Computed values

[PBEsol on rescaled r2SCAN geometries] Rh (Fm-3m) (remark: not checked against measurements): area-normalised bulk conductance in the ballistic limit ([1-21] direction, 300 K) = 2.32 ×10¹⁵ S/m²